DFT results

We ran r²SCAN + SOC on holes in the valence band of AsPSnZn in Cc (remark: The undoped crystal's own electrons and holes change the coefficient by 10 μV/K or more up to 10¹⁸ per cm³ at 900 K, and the second set's often at heavier doping and lower temperature too. Those values hang on the gap, and on giving electrons and holes the same relaxation time. r2SCAN usually makes a gap too narrow. HSE06 gives these bands a gap of 1.14 eV) and found that its Seebeck coefficient S at T = 300 K and doping concentration 1e+18 cm⁻³ is 417 μV/K, its Seebeck coefficient S at T = 300 K and doping concentration 1e+19 cm⁻³ is 239 μV/K, its Seebeck coefficient S at T = 300 K and doping concentration 1e+20 cm⁻³ is 113 μV/K and its Seebeck coefficient S at T = 300 K and doping concentration 1e+21 cm⁻³ is 42 μV/K.